DFT results

compound & case & theory & remark & result \\
\hline
the reaction Ir(CO)2* → Ir(CO)* + CO* on Al/Ir-terminated IrAl(110) & - & RPBE//rev-vdW-DF2 & this method puts whole depositions too far uphill & ΔE of reaction with adsorbates at infinite separation 0.02 eV \\
the reaction cyclo[C(CHCH)CHCHCHCH]* + O* → cyclo[C(CHC)CHCHCHCH]* + OH* on Ni(111) & - & harmonic transition-state theory on r2SCAN+rVV10//rev-vdW-DF2 & the same calculation in rev-vdW-DF2 missed its lab check on barriers & log10(kf/s⁻¹) at 200 °C, per site at unit coverages 0.6; log10(kf/s⁻¹) at 300 °C, per site at unit coverages 2.8; log10(kf/s⁻¹) at 400 °C, per site at unit coverages 4.4; log10 of the reverse rate constant in s⁻¹ at 300 °C, per site at unit coverages 3.4 \\
interstitial F in a stack of orthorhombic Hf0.5Zr0.5O2 between TiN(111) electrodes with 5.6 more O per nm² & 7.9 Å from the electrode's outer plane at interface 1, in the orthorhombic Hf0.5Zr0.5O2, 6.3×10¹³ per cm² & LAK & one site in one model; only one void was searched; not checked against measurements & formation energy with the electron reservoir at the electrode Fermi level and F2 molecules as the atomic reservoir -4.34 eV \\
gas-phase abstraction Ru(EtCp)2 + H → Ru(cyclo[C(CHCH3)CHCHCHCH])(EtCp) + H2 & - & transition-state theory with Eckart tunneling on ωB97M-V//ωB97X-D3(BJ) & not checked against measurements & log₁₀ of the rate coefficient in cm³ molecule⁻¹ s⁻¹ at 100 °C in the high-pressure limit -14.1; log₁₀ of the rate coefficient in cm³ molecule⁻¹ s⁻¹ at 200 °C in the high-pressure limit -13.4; log₁₀ of the rate coefficient in cm³ molecule⁻¹ s⁻¹ at 300 °C in the high-pressure limit -12.9; log₁₀ of the rate coefficient in cm³ molecule⁻¹ s⁻¹ at 400 °C in the high-pressure limit -12.5 \\